* hexagonal RhSc2Si3 (P6_3/mmc, no. 194): r2SCAN interband ε2 (0.5 eV) 38, interband ε2 (0.75 eV) 25, interband ε2 (1 eV) 21, interband ε2 (1.25 eV) 24, interband ε2 (1.5 eV) 25, interband ε2 (2 eV) 24
* rhombohedral Sc8AsP3Te3 (R-3m, no. 166): r2SCAN interband ε2 (0.5 eV) 29, interband ε2 (0.75 eV) 12, interband ε2 (1 eV) 8.4, interband ε2 (1.25 eV) 7.7, interband ε2 (1.5 eV) 6.8, interband ε2 (2 eV) 7.3
* orthorhombic Au4Cu8Ge (Pmm2, no. 25): r2SCAN interband ε2 (0.5 eV) 168, interband ε2 (0.75 eV) 75, interband ε2 (1 eV) 42, interband ε2 (1.25 eV) 27, interband ε2 (1.5 eV) 15, interband ε2 (2 eV) 10
* orthorhombic Al5Co2Y (Immm, no. 71): r2SCAN interband ε2 (3 eV) 16, interband ε2 (5 eV) 9.7